First-principles data

InIrRhZn in P-43m by BEEF-vdW → ΔEf -0.27 eV/atom
BiLa14Mg in P4/mmm, Mg_{La}^{×} center (site 5 of 5), 32-atom cell by HSE (remark: doubtful: the cells may differ in a second way, such as a distortion that only some of them made, so their differences needn't come from the stated change) → electronic DOS in a window of about ±0.4 eV centered on the Fermi energy 1.055 states/eV per atom